Computed values

| Formula | Case | Functional | Remark | Result |
|---|---|---|---|---|
| an isolated pair of neutral S and Sn atoms | lowest electronic state found, classical scattering by the repulsive part of the potential, by centre-of-mass energy | scalar-relativistic Hartree-Fock | not checked against measurements | diffusion cross section at 100 eV 4.22 Å²; diffusion cross section at 300 eV 2.51 Å²; diffusion cross section at 1000 eV 1.32 Å²; diffusion cross section at 3000 eV 0.633 Å² |
| amorphous indium gallium oxide with an atomic In:Ga ratio of 2:1 | O atom (bonded to 3 In; 3.26 Å from the defect) at interstitial H (charge +1; as a hydroxyl; nearest metals Ga at 2.4 Å, In at 2.7 Å, Ga at 2.8 Å, Ga at 3.0 Å and In at 3.2 Å) | HSE06 on r2SCAN geometries | such values missed their lab check; a learned potential made the glass | electric quadrupole coupling constant C_Q of the O-17 nucleus 4.67 MHz |